First-principles data

decomposition of CH3CCHCCH2* to CH3CCHCCH* and H* on the Sc/Si-terminated (010) surface of ScSi indexed with c < a < b / r²SCAN+rVV10//rev-vdW-DF2 (remark: not checked against measurements) / ΔEr (each adsorbed species calculated separately): 0.09 eV
Br impurity at the coincidence interface of (111)-oriented Cu and (0001)-oriented Ru, one solute atom per 0.72 nm², with Ru strained -2.7% and -2.7% to fit a 13:12 surface-cell match at 16.1° rotation / r²SCAN (remark: not checked against measurements; an idealized interface, with no sites tried inside the Ru; the conductor would break within itself first) / surface segregation energy of the solute at the Ru fracture surface relative to a substitutional site in bulk Cu (negative = favorable): -4.49 eV
bare, unpassivated (001) surface of the C54 polymorph of TiSi2, Ti atom (bonded to 4 Br, and to 2 Si and 2 Ti of the surface) of intact adsorbed TiBr4, at a coverage of 0.64/nm² / RPBE ΔSCF on r²SCAN+rVV10 geometries (remark: not checked against measurements; the thin slab distorts; the surface is metastable, as it has a lower form; partly dissociated, with a bond stretched by over 18%; less sure for a transition metal in a compound) / XPS chemical shift of Ti 2p3/2 vs. Ti bonded to 4 Br in TiBr4(g) (adsorbate-free surface work function added): -5.76 eV
H-modified Mo(110) (3.6 H nm⁻² added to the bare surface), recoil ejection of H from the surface, outward normal impulse on an outermost hydrogen atom bound to the surface via 3 molybdenum neighbors, recoil energy 3.306 eV, one trajectory in a 0.84 nm² simulation cell at 0 K / r²SCAN molecular dynamics / normal translational energy En of H at time 2.19 fs: 2.82 eV / normal translational energy En of H at time 4.71 fs: 1.83 eV / normal translational energy En of H at time 7.39 fs: 1.02 eV / normal translational energy En of H at time 11.99 fs: 0.44 eV / normal translational energy En of H at time 18.72 fs: 0.21 eV
Ir(111) (clean), band of the Mo-O stretch of O bonded to Ir and Mo (one mode per cell) at the reacting site after the step MoOCl4 → MoOCl3* + Cl*, in-plane cell area of 1.0 nm² / GGA-PBEsol (remark: such values missed their lab check in r2SCAN+rVV10; the product may have lower forms) / harmonic wavenumber: 762 cm-1
cubic Sc2O3 (Ia-3, no. 206), substitutional Nb impurity at the Sc site, 8a site, 6-fold coordinated by O, average neighbour distance 2.12 Å, at the chemical potentials giving the lowest formation energy, μ_Nb = -0.1 eV and μ_Sc = -3.15 eV referenced to the elements / r²SCAN with HSE06 band edges (remark: not checked against measurements) / E_form at the VBM (q = +2): -6.79 eV / E_form at the VBM (q = +1): -3.22 eV / E_form at the VBM (q = 0): 1.22 eV / E_form at the VBM (q = -1): 6.09 eV / E_form at the VBM (q = -2): 11.48 eV / formation energy with the Fermi level at midgap: -1.10 eV
B4 ZnO, complex of a substitutional Cu impurity at the Zn site and an O-site vacancy, charge 0, spin 1/2, about Cs symmetry, nucleus: Zn with 3 O at 2.01 Å, 3.03 Å from the atom with the most spin, mean of 2 alike / DD-PBE0 on HSE06 geometries (remark: this charge is never the stable one; the isotropic part lacks core polarization) / isotropic hyperfine coupling constant of ⁶⁷Zn: -3.44 MHz / ⁶⁷Zn anisotropic hyperfine constant b (A∥ = a + 2b): 0.15 MHz
InAlP2 (P-4m2), Bi on In's site, with the pure elements as reservoirs / HSE (remark: not checked against measurements) / formation energy with the Fermi level at midgap: 2.25 eV / thermodynamically stable charge state at EF = E_VBM + Eg/2: 0.00 e / E_form at the VBM (q = +2): 0.84 eV / E_form at the VBM (q = +1): 1.30 eV / E_form at the VBM (q = 0): 2.25 eV
α-Al2O3 (R-3c, no. 167), complex of a substitutional Zn impurity at the Al site and interstitial H, N↑ − N↓ equivalent to 0 μB at q = 0 and 1 μB at q = -1, higher-lying local minimum at q = -1 / r²SCAN + one-dimensional multiphonon theory with HSE06 coupling (remark: one charge is never the lowest (negative U); one vibration describes it poorly; from an extrapolated curve; such values missed their lab check badly, and real capture can be far faster) / electron capture cross section by direct multiphonon emission at room temperature for the defect in charge state 0: 1.1e-24 cm²
rutile GeO2 (P42/mnm), B on O's site / DD-RSH-CAM / Δr(B) from the lattice site, q = +3: 1.75 Å
F-covered Si(111) at 7.8 F atoms/nm², starting from the clean (2×2) reconstruction with adatoms and rest atoms, reaction HF(g) → F(surface) + 1/2 H2(g), surface area of 1.53 nm² per cell / r²SCAN+rVV10 (remark: this method missed its lab check on metals; a rebuilt layer, which a real surface needn't reach) / average reaction energy from zero to this coverage: -1.92 eV
Y-substituted wurtzite AlN (8.33% cation-site substitution), uniform switching path through layered-hexagonal, (0001) film, ε_biax = -3%, one quasirandom Al44Y4N48 cell / r²SCAN / half the switched polarization along c: 142.0 μC/cm2
reaction TiCp2* → Ti(cyclo[CCHCHCHCH])(Cp)* + H* on Si/Ti-terminated Ti5Si3(0001) / RPBE//rev-vdW-DF2 (remark: this method puts whole depositions too far uphill; the program warned about an electronic state; an adsorbate's ring lies on the surface, and has nearly left its metal) / ΔEr (each adsorbed species calculated separately): -1.44 eV
gaseous Nb(O)H(OiPr)2, name: hydridodiisopropoxooxoniobium / ωB97X-D3(BJ) / shortest central atom–ligand distance d(Nb–O): 1.698 Å / center-to-ligand d_max(Nb–O): 1.876 Å / centre-to-ligand Nb–H distance: 1.788 Å / smallest H–Nb–O bond angle: 106 deg / widest angle at niobium between Nb–H and Nb–O bonds: 109 deg / smallest angle between two Nb–O bonds at the same Nb atom: 110 deg
zinc-blende SiC, substitutional Mg impurity at the Si site, μ_tot(q = 0) = 2 μB, μ_tot(q = -1) = 1 μB / HISS (remark: such barriers missed their lab check, and real ones can be far lower) / Marcus barrier height for electron trapping at the defect with charge 0: 0.91 eV / Marcus barrier for hole capture in charge state -1: 0.20 eV
a bilayer of SnSSe (S-Sn-Se from the bottom) on SnS2 in AbC BaC stacking, sites lettered from the bottom, anions in capitals, strained to a common lattice / HSE06-D3(BJ) on r²SCAN+rVV10 geometries (remark: not checked against measurements) / potential step (top vacuum minus bottom vacuum): 308.8 mV